DFT (r2SCAN) run on U8C7As4 in P2/m finished: density = 11.08 g/cm^3, E_compound − E_competing phases = 32 meV/atom, cohesive energy = 6.34 eV per atom, Fermi-level density of states = 0.34 per eV per atom
r2SCAN+rVV10 run on rubidium silver bismuth selenide RbAgBi2Se4 in Cmc21 finished: cell volume per atom = 29.5 Å³/atom
G0W0@r2SCAN, before the exciton run on Na2Ca3Si3O10 in C2/c finished: computed fundamental gap from G0W0 without electron–hole interaction = 7.75 eV
DFT (r2SCAN) run on LiBe2(BO3)F2 in C2 finished: enthalpy of formation = -3.00 eV per atom
r2SCAN+U run on sodium tungsten oxide Na2W4O13 in Fmm2 finished: enthalpy of formation = -2.19 eV per atom; vs lab value: Na2W4O13 (P-1): formation enthalpy = -4311 kJ/mol
r2SCAN+rVV10 run on NiFeS2 in Pccm finished: computed energy gap = 0.00 eV
DFT (r2SCAN) run on Rh-Sn compound RhSn4 in P4/mmm finished: magnetization M = 0.00 Bohr magnetons per atom
DFT (r2SCAN) run on titanium aluminum germanide TiAlGe in Cmcm finished: enthalpy of formation = -0.45 eV per atom